Simulation summary

Calculations on an S atom (bonded to 3 Ta of the surface) of reacted EtSH (split into C2H5 (on Ta), S (on Ta) and H (on Ta)) on bare θ-TaN(0001), ending in Ta (coverage 1.12 per nm²) with PBEsol ΔSCF on r2SCAN+rVV10 geometries (remark: not checked against measurements; the surface is metastable, as it has a lower form; other products may be lower) yield a core-level S 2p3/2 binding-energy shift (relative to S bonded to H and C in gaseous EtSH, after adding the adsorbate-free surface's work function) of -2.38 eV.